First-principles data

compound	symmetry	method	result	measured
GaPt2Ca2	C2/c	DFT-r2SCAN	volumetric mass density 8.50 g/cm³; formation energy ΔE_cp relative to the most competing phases -59 meV/atom; cohesive energy 4.73 eV atom⁻¹; D(E_F) 0.30 per eV per atom	-
TaLi2SbO6	P-1	DFT-r2SCAN	volumetric mass density 5.89 g/cm³; formation energy ΔE_cp relative to the most competing phases 39 meV/atom; cohesive energy 5.43 eV atom⁻¹	-
MgAl2GeAs4	I-4	DFT-HSE06	theoretical smallest direct band-gap energy E_g,dir 1.44 eV	-
indium(II) telluride	R3m	r2SCAN, averaged at 300 K	average effective mass of holes 0.306 mₑ	InTe (tetragonal, I4/mcm): hole mass 0.26 m_e